We ran HSE on a defect pair of an indium substitutional and an aluminum substitutional in diamond-cubic germanium (overall spin moment 1 μB when the defect charge is -1, 0 μB when it is -2) (remark: the pair isn't bound at some charges; such values missed their lab check) and found that its reorganisation energy λ for q = -1, starting at the q = -2 equilibrium geometry is 0.14 eV, its dimensionless Huang–Rhys coupling constant S for the defect relaxing in charge state -1 from its charge -2 geometry is 9.6, its effective phonon energy ħΩ in charge state -1, along the -1/-2 configuration coordinate is 14 meV, its reorganisation energy λ for q = -2, starting at the q = -1 equilibrium geometry is 0.16 eV, its dimensionless Huang–Rhys coupling constant S for the defect relaxing in charge state -2 from its charge -1 geometry is 9.8 and its effective phonon energy ħΩ in charge state -2, along the -1/-2 configuration coordinate is 17 meV.

When an F atom (bonded to Mo; F-Mo 1.83 Å) of intact adsorbed MoF6 on fluorinated m-HfO2(001) with 7.6 bridging F/nm² (coverage 0.95 × 10¹⁴ cm⁻²) is calculated with HSE06 ΔSCF on r²SCAN+rVV10 geometries (remark: its lab check passed, but had no case like this; one of several forms of this termination; the surface is metastable, as it has a lower form; partly dissociated, with a bond stretched by over 18%; at best metastable, as a reacted form is lower; less sure, as electrons probably drifted into a level that the hole pulls down), the binding energy Eb of the fluorine 1s level with respect to the vacuum level of the surface without adsorbates (calibrated to one measured line) is 691.17 eV.

We ran GGA-PBEsol on a supported Nb_3 cluster on bare MgO(100) (most stable structure located, not reacted with the substrate) (remark: the same calculation in r2SCAN+rVV10 missed its lab check; the program warned about an electronic state) and found that its per-atom atomization energy of the supported cluster, to free atoms and the bare surface is 4.34 eV.

When the aqueous complexation reaction [WO2(C3H2O4)(OH)2]²⁻ + C3H4O4 = [WO2(C3H2O4)2]²⁻ + 2 H2O (ligand, in any protonation state: malonate) is calculated with PBE0-D3(BJ)/SMD//B3LYP-D4 with no outer waters (remark: not checked against measurements, and ωB97M-V/SMD's mean absolute error on binding constants is 9.3 log units), the logarithmic equilibrium constant log K at 25 °C is 6.7.

We ran r²SCAN on a nitrogen substitutional in cubic diamond (carbon) (overall spin moment 0 μB when the defect charge is +1, 1 μB when it is 0) and found that its total mass-weighted distortion ΔQ (+1/0) is 1.40 amu^½ Å and its maximum ionic displacement between the +1 and 0 charge states is 0.24 Å.

When antipolar orthorhombic (Pbca) ZrO2 with Gd on 12.5% of the cation sites and compensating vacancies on 3.12% of the O sites (clamped to the polar phase's (111) plane at +2% biaxial strain, in its own lowest orientation, one quasi-random Zr28Gd4O62 cell) is calculated with HSE06 on r²SCAN+rVV10 geometries (remark: not checked against measurements; the polar phase is strongly distorted; a more distorted form of the stress-free polar phase is lower; 4f levels left out), the highest occupied energy level vs. that of the ferroelectric Pca2_1 film, aligned on the anions is -0.05 eV and the conduction-band-minimum shift from the polar Pca21 film's value, anion-aligned is 0.13 eV.

We ran LDA on the zinc blende polymorph of Al0.75Sc0.25N with an anion-site P fraction of 4.17% (zero stress, one Al36Sc12P2N46 special quasirandom structure (SQS)) (remark: not checked against measurements) and found that its energy relative to the wurtzite phase is 100.9 meV per formula unit.

We ran LAK on r²SCAN geometries on an O atom (bonded to 2 In and 1 Ga; 3.90 Å from the defect) at an O vacancy holding one H (charge +1; as H on metal; the missing O was bonded to 2 In and 1 Ga; nearest metals In at 1.9 Å, Ga at 2.0 Å, In at 2.5 Å, In at 3.4 Å and In at 3.4 Å) in a-InGaO (In:Ga = 2:1) (remark: such values missed their lab check; a learned potential made the glass) and found that its C_Q (e²qQ/h) of ¹⁷O is 4.27 MHz.

When a vanadium dopant on an aluminum site in copper dialuminide (space group I4/mcm) (chemical-potential range limited by precipitation of the pure elements or by vacancies forming spontaneously, without other compounds as competing phases) is calculated with optB86b-vdW on r²SCAN geometries (remark: not checked against measurements), the solution energy of V under Cu-rich conditions, relative to bulk V is 0.53 eV and the solution energy of V under Al-rich conditions, relative to bulk V is 0.77 eV.

When a defect pair of a nitrogen dopant on an oxygen site and a nitrogen dopant on an oxygen site in B4 zinc(II) oxide (charge -1, Cs symmetry, atom: the defect's N with the longer distance to its nearest Zn, with 4 Zn as neighbours) is calculated with r²SCAN, the highest single-atom vibrational wavenumber with all other atoms frozen is 567 1/cm, the single-atom vibrational frequency along the axis of intermediate stiffness with all other atoms frozen is 545 1/cm and the Einstein wavenumber along the softest principal axis (all other atoms fixed) is 522 1/cm.

When BH2OC(CH3)(CHC(CH3)(O))* → acac* + BH2* on Ir(100) (acac: acetylacetonate) is calculated with harmonic transition-state theory on RPBE//rev-vdW-DF2 (remark: a bond is so stretched that an adsorbate may be little more than its pieces; a lower, chelated state may have been missed; the barrier may be far too high, as the path may not begin at the reactant's lowest pose; a reactant or product has no intact minimum; further bonds break past the saddle), the log10 of the forward rate constant in s⁻¹ at 200 °C is 1.5, the log10 of the forward rate constant in s⁻¹ at 300 °C is 3.6 and the log10 of the forward rate constant in s⁻¹ at 400 °C is 5.1.

We ran rev-vdW-DF2 on the reaction TiCpCl* → TiCl* + (Cp)* on Si/Ti-terminated C54-TiSi2(131) (axes a < b < c) (remark: this method puts whole depositions too far uphill) and found that its ΔEr (each adsorbed species calculated separately) is 0.82 eV.